Computed values

Q: What does PBE give for tetragonal PbTiO3 (P4mm) (-0.8% uniaxial strain along [001])?
A: The computed minimum direct band gap is 2.900 eV.

Q: What does HSE06+D3(BJ) give for Na3AsSe4 (I-43m, no. 217) (at the lattice parameters of Na3PSe4)?
A: The computed minimum direct band gap is 1.287 eV.

Task: estimate the PBEsol result for an atomically thin sheet of HfSn2SSe5 (biaxially strained in plane by +1.5%).
Answer: computed minimum direct band gap 0.889 eV

Task: estimate the r2SCANh result for wolframite-type ScTaO4.
Answer: computed minimum direct band gap 5.528 eV